Q: What does PBE0-D3(BJ) give for the gas-phase reaction Al(N(CH3)2)2Br → AlH(N(CH3)2)Br + CH3NCH2 (remark: the same calculation in ωB97M-V missed its lab check on main-group barriers; the saddle lies below the separated products)?
A: The one-step enthalpy of activation, 298 K is 168.6 kJ mol⁻¹ and the ΔS‡ at 298 K and 1 bar for one step is 11 J/(mol K).

Q: What does transition-state theory on optB88-vdW//r2SCAN+rVV10 give for the reaction O-H* + MoOCl4 → O-MoOCl3* + HCl on Cu2O(100) with 5.6 bridging OH/nm² (model of native copper oxide) (at a gas pressure of 10 Pa, in a 1.43 nm² simulation cell) (remark: r2SCAN+rVV10 missed its lab check on sticking probabilities; a spin crossing wasn't calculated; an electron probably moves on adsorption; with estimated vibrations)?
A: The activation energy for reaction out of the adsorbed state from the Arrhenius equation at 250 °C is 0.60 eV and the decadic logarithm of the rate coefficient in s⁻¹ for reaction out of the adsorbed state at 250 °C is 6.8.

Task: estimate the ωB97X-D3(BJ) result for the gas-phase reaction WF6 + B(OH)(OSiH3)2 → W(OB(OSiH3)2)F5 + HF (second reactant: a molecular model of boron's hydroxyl; surface modeled: silica).
Answer: reaction entropy ΔS_r (298 K, 1 bar) 0.0 J/(mol K) and ΔZPE of reaction -8.6 kJ mol⁻¹

Q: What does CCSD(T)//PBE0-D3(BJ) give for the gas-phase reaction TaCl4(NEtMe) → TaCl3(NEtMe) + Cl?
A: The bond dissociation enthalpy (BDE) at 298 K is 362.4 kJ mol⁻¹.

Task: estimate the LAK on r2SCAN geometries result for an O atom (bonded to 1 Ga and 2 Zn at 1.81 to 1.94 Å) in In-Ga-Zn oxide (amorphous, 4:2:3 metal atomic ratio) (quenched sample no. 5, free of defects) (remark: such values missed their lab check; a learned potential made the glass).
Answer: C_Q(¹⁷O) 4.23 MHz

Q: What does transition-state theory on r2SCAN+rVV10 give for MoOF4 adsorbed on a full inhibitor layer of acetylacetone (enol) (bound by Hacac + NH2* → C5H7O2* + NH3; 3.4 per nm²), less one molecule per cell, on amorphous Si3N4 surface with 4.3 NH2 nm⁻² and 4.3 NH nm⁻² (at a gas pressure of 10 Pa, in a 1.16 nm² simulation cell) (remark: not checked against measurements; one patch of a glass that a learned potential made; the slab has a lower form; with estimated vibrations)?
A: The log10(equilibrium coverage) of the molecularly adsorbed species at 400 °C, as a fraction of sites and with reactions neglected is -3.7.

Q: What does r2SCAN+rVV10 give for hydroxylated α-quartz SiO2(0001) with 9.7 geminal silanols per nm², after adsorption of 4.2 HF per nm² (surface area of 1.44 nm² per cell) (remark: a rebuilt layer, which a real surface needn't reach; from a provisional projection)?
A: The mean ICOHP per H–O bond, added H with 1 O neighbours is -9.25 eV and the mean H-O bond order (ICOBI) for added H bonded to 1 O is 0.78.

Q: What does PBE0-D3(BJ)//ωB97X-D3(BJ) give for the gas-phase dissociation C5Me5H → C5Me5 + H (parent molecule: pentamethylcyclopentadiene) (remark: not checked against measurements)?
A: The bond dissociation energy (BDE) at 0 K is 3.12 eV.

Task: estimate the HSE06 result for an O atom (bonded to 1 Si at 1.66 Å and 2 Al at 1.90 to 1.92 Å; 2.4 Å from the defect's centre; 0.2 Å into the amorphous SiO2 from the interface) at an O vacancy (charge 0; 1.2 Å into the amorphous Al2O3 from the interface) in a stack of a-Al2O3/a-SiO2 stack (remark: one small model of the interface).
Answer: q_IAO(O) in the ground state -0.89 e

Task: estimate the LC-ωPBE-D3(BJ)/SMD//B3LYP-D4 result for HF2⁻-induced Si–C bond scission in Si(CH3)2(OH)–CH3 (low-k OSG cluster model) in aqueous solution (1 M etchant, +3 explicit H2O, direct reaction, no adduct formed) (remark: this method missed its lab check; the change with temperature is unreliable; B3LYP-D4 and ωB97M-V disagree, so the saddle may be misplaced).
Answer: base-10 logarithm of the per-bond Eyring rate in s⁻¹ at 80 °C and an etchant concentration of 1 mol L⁻¹ -14.1

Task: estimate the r2SCAN+rVV10 with HSE06 band edges result for a C_W center in 2H-tungsten disulphide.
Answer: q_max (stable charge states) 0.00 e

Q: What does ωB97M-V//ωB97X-D3(BJ) give for the Ir(CO) + I⁺ dissociation channel of isolated IrI(CO)⁺ (remark: not checked against measurements; includes a large, rough spin-orbit shift)?
A: The D(0 K) is 3.89 eV.

Q: What does HSE06 on r2SCAN+rVV10 geometries give for Hf0.5Zr0.5O2:Zn (Pca2₁, 3.12% cation-site substitution, 1.56% of O sites vacant for charge balance) (mechanically free, single SQS configuration Zr16Hf15ZnO63, uniform polarization flip, spacer layers turn polar and polar layers turn into spacers) (remark: another path to the same state is lower)?
A: The calculated band-gap energy (at the transition state) is 5.2 eV.

Q: What does r²SCAN give for near-interfacial V_O defect containing 2 added H atoms, a-Al2O3 on a-InGaZnO4 (2.4 Å deep in a-InGaZnO4, measured from interface 1) (remark: one site in one model; a nearby site is lower; a lower state of another sort isn't counted; a lower structure may be missing; the passivant doesn't stay bonded at the defect; includes a wider rearrangement of the stack; not checked against measurements)?
A: The reaction energy of passivation with H2 as the atomic reservoir, E_F at midgap of amorphous InGaZnO4 (negative if exothermic) is -2.59 eV.

Q: What does rev-vdW-DF2 give for gaseous GaC12H25N2 in the saturated vapor over solid Ga2(C8H15N2)2(Et)4 (C8H15N2 has SMILES CCC(C)N=C1CCC[N-]1) (molecular crystal, space group P21/c, 2 formula units per primitive cell, hypothetical packing copied from the Al analogue) (remark: this method missed its lab check on differences between like compounds; melting and decomposition are ignored; this method overstates metal-organics' vapor pressures, on average over tenfold; this functional's sublimation energies depend on the pseudopotentials)?
A: The vapor mole fraction y_i at P_sat = 1 Torr is 1.

Q: What does optB88-vdW//rev-vdW-DF2 give for SiHCl3 adsorbed on Si-terminated hexagonal MoSi2(10-11) (remark: the same calculation in rev-vdW-DF2 missed its lab check on binding energies)?
A: The harmonic ΔG_ads at 200 °C, 10 Pa is 0.67 eV, the harmonic ΔG_ads at 300 °C, 10 Pa is 0.90 eV and the harmonic ΔG_ads at 400 °C, 10 Pa is 1.13 eV.

Task: estimate the RPBE//rev-vdW-DF2 result for the bond scission of adsorbed CH3C(C)CH2 that gives CH3C(C)CH* and H* on ruthenium (10-15).
Answer: E_TS − E_IS, with the adsorbed reactant as initial state 0.27 eV

Q: What does rev-vdW-DF2 give for the band of the skeletal bend at N bonded to two C and Hf (mixed with the skeletal bend at Hf bonded to three N and Si; 3 modes per cell) at the reacting site after the step Si-H* + Hf(NEtMe)4 → Si-Hf(NEtMe)3* + HNEtMe on Si(111) with a full monolayer of H in on-top sites (in-plane cell area of 1.2 nm²) (remark: the product may have lower forms)?
A: The ω_harm (intensity-weighted mean) is 409 1/cm.

Q: What does r2SCAN+rVV10 give for an O atom (bonded to H and C, and to Cu of the surface) of intact adsorbed iPrOH on adsorbate-free Cu(111) (coverage = 1.14/nm2)?
A: The O-H bond distance is 0.97 Å, the O-C bond distance is 1.46 Å, the O–Cu bond length to the surface is 2.18 Å and the height above the topmost non-hydrogen atom of the adsorbate-free surface is 2.3 Å.

Q: What does r²SCAN give for AlN (wurtzite), Zn content 25% and Ge content 25% of cation sites (zero external stress, random alloy modelled by one Al24Zn12Ge12N48 SQS, no domain walls) (remark: not checked against measurements)?
A: The C11 is 350 GPa, the C12 is 127 GPa, the C13 is 97 GPa, the C33 is 377 GPa and the C44 is 98 GPa.

Task: estimate the r2SCAN with HSE06 band edges result for a Cl_i center in zirconium oxide (Pca21, No. 29) (remark: a lower state may be missing; the guest may have taken a host atom's site; a further charge may be stable).
Answer: q_max (stable charge states) 1 e and minimum stable charge q_min -2 e

Task: estimate the B2GP-PLYP-D3(BJ)//ωB97X-D3(BJ) result for the gas-phase ion-pair formation e⁻ + InHEt → InEt⁺ + H⁻ + e⁻ (remark: not checked against measurements).
Answer: reaction threshold energy from thermochemistry at 0 K 7.67 eV

Task: estimate the RPBE on r2SCAN geometries result for Zr vacancy (V_Zr) in amorphous Zr61Ni39 (averaged over the different sites) (remark: not checked against measurements; a learned potential made the glass; only 2 sites gave a value; sites were chosen for an easy hop of the host's atom).
Answer: Zr vacancy formation energy, bulk zirconium reference 2.61 eV

Task: estimate the optB88-vdW//rev-vdW-DF2 result for the surface dissociation step CH3N(CH3)CH2CHN(CH3)CH3* + * → CH3N(CH3)CH2CN(CH3)CH3* + H* on Al/Ni-terminated NiAl(110) (remark: the same calculation in rev-vdW-DF2 missed its lab check).
Answer: E_TS − E_IS, with the adsorbed reactant as initial state 0.97 eV